Q: What does DFT (r2SCAN) give for monoclinic sodium magnesium zinc fluoride Na$_{2}$MgZnF$_{6}$ (No. 14)?
A: The energy above hull is 2 meV/atom, the cohesive energy is 4.20 eV/atom and the density is 3.66 g/cm³.

Task: estimate the r²SCAN+rVV10 result for monoclinic Ca$_{3}$SbP (No. 8).
Answer: energy above hull 60 meV/atom, cohesive energy 3.82 eV/atom, density 2.92 g/cm³ and formation energy with spin-orbit coupling -1.228 eV/atom

Task: estimate the r²SCAN+rVV10 result for orthorhombic Ba$_{2}$InSbTe$_{5}$ (No. 62).
Answer: energy above hull 0.0 meV/atom, cohesive energy 3.62 eV/atom, density 5.86 g/cm³ and formation energy with spin-orbit coupling -1.122 eV/atom
When Ba2InSbTe5 (orthorhombic) is measured, the density is 6 g/cm³ (153 K, calculated from X-ray cell).

Q: What does DFT (r2SCAN) give for monoclinic calcium cadmium zinc oxide CaCd$_{2}$ZnO$_{4}$ (No. 10)?
A: The energy above hull is 78 meV/atom, the cohesive energy is 3.91 eV/atom and the density is 6.59 g/cm³.